DFT results

With r2SCAN+rVV10, we obtain for a shorted capacitor of tetragonal (P4mm) PbZr0.5Ti0.5O3 (001) between VO2-ended SrVO3(001) electrodes (17 cation planes thick, ending in PbO, ordered alloy, cubic perovskite SrVO3 strained to fit the film, abrupt single-domain model, at the interface that the polarization points toward) (remark: not checked against measurements) an area-normalised count of contacts from film lead to electrode vanadium of 25.2 per nm², a minimum Pb(film)–V(electrode) interatomic distance d_min of 3.28 Å, a mean contact distance between the film's lead and the electrode's vanadium atoms of 3.28 Å, an area-normalised count of contacts from film lead to electrode strontium of 6.3 per nm², a shortest contact distance between film Pb and electrode Sr atoms of 3.63 Å and an average Pb(film)–Sr(electrode) bond length of 3.63 Å.